First-principles data

formula; space group; theory; volume per atom [A^3/atom]
ordered Hf0.75Zr0.25IrNi; Cm; DFT (PBEsol); 15.4
SnGe5C2; Pmm2; DFT (PBEsol); 16.8